DFT results

[PET-OMat-S (machine-learned potential)] (110)-oriented β-HgS surface (space group F-43m), 6.3 Å film: surface energy per unit area = 0.2 J m-2